First-principles data

## LaRhSiN(100) slab (space group P4/nmm, tetragonal), 5.9 Å thin film
PBEsol results
workfunction: 3.51 eV

## HfFeIrGa(110) slab (space group F-43m, cubic), 4.3 Å thin film
r²SCAN results
workfunction: 4.18 eV

## MgTi4O8(001) slab (space group F-43m, cubic), 12.6 Å thin film
LDA results
remark: doubtful: the k-mesh, or the interpolation on it, may be too coarse
workfunction: 3.80 eV

## Ti6Ru5Ir(001) slab (space group Immm, orthorhombic), 6.5 Å thin film
optB88-vdW results
workfunction: 4.34 eV

## Sn2MnTe4(100) slab (space group C2/m, monoclinic), 13.5 Å thin film
PBEsol results
workfunction: 4.42 eV

## Pd2AuBi, (110) surface slab, t ≈ 9 Å, outermost Au atoms replaced with Pt
r²SCAN results
workfunction: 4.70 eV

## Au6CuIn2(001) slab (space group P4_2/mnm, tetragonal), 6.0 Å thin film
HSE06 results
workfunction: 4.49 eV

## TiCu3O4(010) slab (space group Cm, monoclinic), 4.4 Å thin film
HISS results
workfunction: 5.80 eV

## Sc4SbTe3(100) slab (space group I4/mmm, tetragonal), 14.5 Å thin film
HISS results
workfunction: 3.21 eV

## sodium titanium disulfide, (11-20) surface slab, ~10 Å thick
HSE06 results
workfunction: 3.64 eV

## Ru3CuAl2(10-10) slab (space group P-3m1, trigonal), 14.5 Å thin film
r²SCAN results
workfunction: 4.69 eV

## SrIrSi(001) slab (space group P2_13, cubic), 9.7 Å thin film
PBEsol results
workfunction: 2.15 eV

## Sc3Zn4Si2 (space group P-62m), (10-10) surface, 11.1 Å film
HISS results
workfunction: 3.39 eV

## TiCo2Si, (110) film, about 8 Å thick, with Fe for the outermost Co
HSE06 results
workfunction: 4.56 eV

## BaAu2InSn(100) slab (space group I-4m2, tetragonal), 4.6 Å thin film
PBEsol results
workfunction: 3.66 eV

## ZrAu2 (space group I4/mmm), (100) surface, 5.3 Å film
PBEsol results
workfunction: 4.34 eV

## ScZn2 (space group P6/mmm), (11-20) surface, 8.6 Å film
r²SCAN results
workfunction: 4.30 eV

## ScAu, (110) surface slab, ~14 Å thick
HSE06 results
workfunction: 3.73 eV

## YZrAs(100) slab (space group I4/mmm, tetragonal), 6.1 Å thin film
PBEsol results
workfunction: 3.34 eV

## Sr2Pd2In3 (space group C2/m), (001) surface, 7.0 Å film
r²SCAN results
workfunction: 4.04 eV

## Sc6Zr2Ag, (10-10) surface slab, roughly 15 angstroms thick, using the ordered phase's crystallographic axes, outermost scandium atoms replaced by lutetium
HSE06 results
workfunction: 3.61 eV

## Pd7Cu4Ga(10-10) slab (space group P-3m1, trigonal), 7.3 Å thin film
r2SCAN+rVV10 results
workfunction: 5.01 eV

## CoPtCu2(110) slab (space group P4mm, tetragonal), 7.5 Å thin film
HISS results
workfunction: 4.60 eV

## Bi4Sb2S2Te7, point defect Cd_Bi (site 2 of 4) in a sheet, 25% Cd substitution
r²SCAN results
remark: doubtful
workfunction: 5.65 eV